First-principles data

According to DD-r2SCAN, a Ti substitutional on Ga next to a Zn substitutional on Ga in β-gallium oxide (space group No. 12) (lowest-energy configuration for each charge state) (remark: not checked against measurements) has a relaxation volume ΔV_rel of the +1 charge state, Fermi energy at the valence band edge of 5.4 Å³ and a relaxation volume ΔV_rel of the +1 charge state, Fermi energy at the conduction band edge of 12.6 Å³. According to harmonic transition-state theory on optB88-vdW//rev-vdW-DF2, the ring-opening step cyclo[CCH(O)CH2CH2CCHCHCH]* -> CHCHCCH(O)CH2CH2CCH* on the Rh(100) surface (remark: the same calculation in rev-vdW-DF2 missed its lab check on barriers) has a log10 of the forward rate constant in s⁻¹ at 200 °C of 5.1, a log10 of the forward rate constant in s⁻¹ at 300 °C of 6.5, a log10 of the forward rate constant in s⁻¹ at 400 °C of 7.6 and a log10 of the reverse rate coefficient in s⁻¹ at 300 °C of 1.6. According to r2SCAN+rVV10, the band of the antisymmetric C-H stretch of CH3 bonded to C (2 modes per cell) at the reacting site after the step O-SiMe3* + ZnEt2 → O-ZnEt* + SiMe3Et (earlier: SiMe3(NMe2) binds at O-H and loses NMe2 as HNMe2) on Q³ α-cristobalite SiO2(101) surface (4.9 SiOH nm⁻²) (supercell cross-section 1.6 nm²) (remark: such values missed their lab check in r2SCAN+rVV10; the product may have lower forms) has a harmonic wave number of the lowest-energy mode in the band of 3060 cm-1, a ν̃_harm of the band's highest-wavenumber component of 3092 cm-1, a harmonic wavenumber for polarization perpendicular to the surface of 3060 cm-1 and a harmonic frequency for in-plane polarization of 3087 cm-1. At the PBEsol ΔSCF on HSE06 geometries level, a Si atom (bonded to 4 N at 1.70 to 1.78 Å; 3.4 Å from the defect's centre; 3.2 Å into the amorphous Si3N4 from the interface at the N face (000-1) of Al0.25Ga0.75N) at an N vacancy (charge +1; 4.0 Å into the amorphous Si3N4 from the interface at the N face (000-1) of Al0.25Ga0.75N) in a stack of slab of Al0.25Ga0.75N with Si3N4-covered polar faces (remark: atoms' shifts narrowly missed their lab check; one small model of the interface; the frozen core made Si's shifts 12% too large in test molecules) shows a Si 2p core-level shift with respect to the mean binding energy in the interior of a-Si3N4 without the defect of 0.35 eV, an initial-state (IS) core-level shift ΔEIS of Si 2p, with the mean binding energy inside the defect-free amorphous Si3N4 taken as zero of 0.47 eV and a final-state shift ΔEFS(Si 2p) vs. the mean line inside a-Si3N4 without the defect of -0.12 eV. According to HISS, Be on Ga's site next to a vacancy of N in wurtzite GaN (space group P63mc) (net spin 1 μB at charge +1 and 0 μB at charge 0) (remark: one charge is never the lowest (negative U); such values missed their lab check) has a reorganization energy in charge state +1, from the optimized geometry of charge state 0 of 1.01 eV, a S (q = +1, from the q = 0 geometry) of 40, an effective phonon frequency ħΩ for charge state +1 in the +1/0 configuration coordinate diagram of 23 meV, a reorganization energy in charge state 0, from the optimized geometry of charge state +1 of 1.08 eV, a S (q = 0, from the q = +1 geometry) of 38 and an effective phonon frequency ħΩ for charge state 0 in the +1/0 configuration coordinate diagram of 25 meV. According to LDA on r2SCAN+rVV10 geometries, the short-circuited Pt/o-Hf0.5Zr0.5O2/Pt heterostructure (polar Pca2_1 phase, all layers (111)-oriented) (6 cation planes thick, ordered alloy, fcc Pt strained to fit the film, abrupt single-domain model, polarization counted from cubic fluorite, with W in place of all the outermost cations and 1 O added for each outermost cation at its top interface, polarized toward the top interface) (remark: the same calculation in HSE06 missed its lab check; an electrode reconstructed; the film became distorted at an interface) has a Φn (P pointing away from the interface) of 1.98 eV, a φBn at the interface where P points from the film into the electrode of 1.58 eV, a hole injection barrier at the electrode from which the polarization points away of 2.06 eV and a hole Schottky barrier height with polarization pointing toward the interface of 2.46 eV. According to r2SCAN meta-GGA, an In atom (with a share of the trapped electrons; neighbours O at 2.15, 2.18, 2.26, 2.28 and 2.41 Å; nearest metal In at 2.98 Å; 2.29 Å from the defect) at an O vacancy holding one H (charge -1; as H on metal; the missing O was bonded to 3 In and 1 Zn; nearest metals In at 1.8 Å, In at 2.2 Å, Zn at 2.2 Å, In at 2.3 Å and Zn at 3.7 Å) in a-InGaZnO (In:Ga:Zn = 2:1:2) (remark: a learned potential made the glass; it may ionize in a larger cell; metals trap two of the electrons, and in HSE06 such forms are almost never as stable as charge +1) has an increase in s-electron count within the atomic sphere relative to the same atom without the defect of 0.08. According to DD-RSH-CAM, a Nb substitutional on Zn in zinc telluride (remark: spin-orbit coupling matters here, and is left out; less sure for a partly filled d or f shell) has a (+1/0) CTL above the VBM of 1.57 eV, a (+1/0) CTL below the CBM of 1.23 eV, a (0/-2) CTL above the VBM of 2.50 eV and a (0/-2) CTL below the CBM of 0.31 eV. According to ωB97M-V/SMD//B3LYP-D4, the aqueous oxidation of the Ge-Ge bond of Ge(OGeH3)3-GeH3 (a cluster model of germanium under its native oxide) by HO2⁻ (stepwise oxidative pathway, 1 M etchant, 3 added explicit waters) (remark: this method missed its lab check; probably too high, as this functional overestimates saddles with a long O-O bond; ωB97M-V's barriers for Ge and SiGe are far above those from measured etch rates) has a gas-phase ΔEel part of the activation Gibbs energy at 25 °C of -79.8 kJ mol⁻¹, an implicit solvation term in ΔG‡ (25 °C) of 84.6 kJ mol⁻¹, a zero-point correction to the Gibbs free energy barrier at 25 °C of 9.9 kJ mol⁻¹, a thermal enthalpy correction to ΔG‡ (excluding ZPE) at 25 °C of -2.6 kJ mol⁻¹ and an entropy correction (-TΔS) to the Gibbs activation energy at 25 °C of 64.3 kJ mol⁻¹. At the HSE06 hybrid DFT level, Ta on Si's site in zinc-blende SiGe (space group F-43m) (an ordered alloy, charge -1, spin 1, about Td symmetry, nucleus: Ge with 3 Si at 2.39 Å and 1 Ta at 2.52 Å, 2.52 Å from the atom with the most spin, mean of 4 alike) (remark: the isotropic part lacks core polarization) shows a smallest-magnitude principal value of the ⁷³Ge hyperfine tensor of 14.4 MHz, a ⁷³Ge principal hyperfine coupling constant of intermediate magnitude of 14.4 MHz and a largest-magnitude principal value of the ⁷³Ge hyperfine tensor of 15.5 MHz. At the rev-vdW-DF2 level, an adlayer of atomic Cl on Al-terminated Ni2Al3(10-11) (1.21 nm² cell) (remark: not checked against measurements; the surface itself rearranges) shows an E_f per adsorbate at 11.6 nm⁻² (average, referenced to Cl2(g)) of -2.12 eV. According to r2SCAN-D4/SMD//B3LYP-D4, Si-F cleavage by OH⁻(aq) in Si(OH)3-F (4 additional explicit water molecules, 1 M etchant, associative mechanism) (remark: this method missed its lab check) has a largest free energy barrier at 25 °C measured from the reactants or any preceding minimum of 44.8 kJ mol⁻¹ and a log10 of the reaction rate per bond in 1/s from the Eyring equation at 25 °C with 1 M etchant of 4.9. At the B2GP-PLYP-D3(BJ)//ωB97X-D3(BJ) level, the gas-phase ion-pair formation e⁻ + VO(OEt)3 → V(OEt)3⁺ + O⁻ + e⁻ (remark: not checked against measurements) shows a 0 K thermochemical limit for the reaction of 11.66 eV. At the HISS level, interstitial H near the SiO2/Si0.75Ge0.25(001) interface, with the Si0.75Ge0.25 strained to Si (0.6 Å into the amorphous SiO2 from interface 1, bonded to 1 Si at charge +1, bonded to 1 Si at charge -1, Fermi level at the VBM of Si0.75Ge0.25, against H2 molecules) (remark: one site in one model; includes a wider rearrangement of the stack; not checked against measurements) shows an E_form(q = +1) of -0.53 eV. At the RPBE//r2SCAN+rVV10 level, the removal of one surface atom as SiCl4(g) on CoSi2(111) with Si–Co–Si trilayer termination and 3.6 Cl atoms nm⁻² adsorbed on the initially clean surface (1.10 nm^2 surface supercell) (remark: not checked against measurements; an upper bound) shows an energy of removal at the most favourable site found, using surface ligands where any are needed of 0.97 eV. According to r2SCAN meta-GGA, wurtzite CdS (P63mc) with Ga on 6.25% of the Cd sites (1.2×10²¹ cm⁻³) (periodic array of neutral dopants, at the undoped r2SCAN+rVV10 lattice, no spin-orbit coupling) (remark: not checked against measurements) has a number of conduction electrons per impurity atom of 1. According to rev-vdW-DF2, SiCl4(ads) on TaSi2(10-12) (Si-term., 6.5 CH3O/nm² preadsorbed) (cell cross-section 1.53 nm^2) has an adsorbate net charge from Bader charge analysis of 0.00 e, an adsorption-induced work function change of 0.06 eV and a wavenumber of the stiffest harmonic adsorbate mode of 594 cm-1. At the r2SCAN with half a core hole level, an O atom (neighbours Ga at 1.83 Å (which has 4 O), Zn at 1.91 Å (4 O), Zn at 1.94 Å (3 O); 3.03 Å from the defect) at an O vacancy (charge 0; the missing O was bonded to 1 Ga and 2 Zn; nearest metals Ga at 1.5 Å, Zn at 1.6 Å, Zn at 1.8 Å, Zn at 2.9 Å and Zn at 3.8 Å) in gallium zinc oxide (amorphous, 1 Ga per 1 Zn) (1 eV smearing, energy calibration from the experimental ZnO peak position) (remark: such values missed their lab check; a learned potential made the glass) shows an onset energy of the oxygen K-edge NEXAFS spectrum at the 0.25 Mb level of 531.99 eV, an O K-edge XAS centroid (528–548 eV) of 538.87 eV, an O K-edge XAS peak position (1st of 2 peaks) of 536.5 eV and an energy of the 2nd of 2 maxima in the oxygen K-edge X-ray absorption spectrum of 539.8 eV. According to harmonic transition-state theory on optB88-vdW//rev-vdW-DF2, the reaction HF* → F* + H* on Si-terminated tetragonal MoSi2(112) precovered with 9.7 F per nm² (1.24 nm² cell) (remark: the same calculation in rev-vdW-DF2 missed its lab check on clean surfaces' barriers; the surface itself rearranges; may include a further rebuilding of the surface) has a log10 of the forward rate constant in s⁻¹ at 200 °C of 6.1, a log10 of the forward rate constant in s⁻¹ at 300 °C of 7.1, a log10 of the forward rate constant in s⁻¹ at 400 °C of 7.9, a log10 of the reverse rate constant in s⁻¹ at 300 °C, per site at unit coverages of 0.6 and a log10 γ (reaction probability per gas-phase collision with the surface, no blocking by the layer, 300 °C) of -4.6. According to HSE06 hybrid DFT, a Na substitutional on Sr next to a Sc substitutional on Ti in tetragonal strontium titanate (space group No. 140) (charge -1, spin 1/2, about C1 symmetry, nucleus: Sr with 12 O at 2.63 to 2.88 Å, 2.87 Å from the atom with the most spin) (remark: this charge is never the stable one; some of the distortion may be the host's own; the isotropic part lacks core polarization) has an isotropic ⁸⁷Sr hyperfine coupling constant of 3.04 MHz and a dipolar hyperfine coupling constant T of ⁸⁷Sr (A∥ = a_iso + 2T) of -0.19 MHz. According to harmonic transition-state theory on optB88-vdW//rev-vdW-DF2, the dissociation of adsorbed HCHO into adsorbed CH2 and O on CH2CHCH2-precovered Ir(111) (2.9 CH2CHCH2 per nm²) (cell cross-section 1.03 nm^2) (remark: the same calculation in rev-vdW-DF2 missed its lab check on clean surfaces' barriers) has a log10 of the forward rate constant in s⁻¹ at 200 °C of 2.7, a log10 of the forward rate constant in s⁻¹ at 300 °C of 4.5, a log10 of the forward rate constant in s⁻¹ at 400 °C of 5.8 and a log10 of the reverse rate constant in s⁻¹ at 300 °C, per site at unit coverages of 1.9. At the HSE06 on r2SCAN geometries level, an In atom (neighbours O at 2.15, 2.28, 2.29, 2.29 and 2.35 Å; H at 1.73 Å; nearest metal Ga at 3.16 Å; 1.73 Å from the defect) at interstitial H (charge -1; as H on metal; nearest metals In at 1.7 Å, Ga at 2.4 Å, Ga at 2.9 Å, In at 2.9 Å and In at 3.2 Å) in a-InGaZnO (In:Ga:Zn = 3:1:1) (remark: such values missed their lab check, which had only other elements; a learned potential made the glass; usually not the lowest form at this charge) shows a ¹¹⁵In quadrupolar coupling constant C_Q of -339 MHz and a quadrupolar asymmetry parameter ηQ of 0.20. According to optB88-vdW//rev-vdW-DF2, HCHO* dissociation to CH2* + O* on F/Mo(110) with 10.7 F atoms/nm² (cell cross-section 1.12 nm^2) (remark: the same calculation in rev-vdW-DF2 missed its lab check on clean surfaces' barriers; the layer rearranges into a higher form than its reference, and a lower one may exist; the layer has a lower arrangement that the search missed) has an intrinsic activation energy of the surface step, from the adsorbed reactant of 0.42 eV and a reverse reaction barrier with respect to separately adsorbed products of 1.81 eV. According to transition-state theory on r2SCAN+rVV10, a single P adatom on bare NiAl(110) (remark: this method missed its lab check on barriers) has a surface-diffusion hop rate per path, lowest-barrier direction, 25 °C of 2.8 s⁻¹, a surface-diffusion hop rate per path, lowest-barrier direction, 100 °C of 840 s⁻¹, a surface-diffusion hop rate per path, lowest-barrier direction, 250 °C of 580000 s⁻¹ and a surface-diffusion hop rate per path, lowest-barrier direction, 400 °C of 2.2e+07 s⁻¹.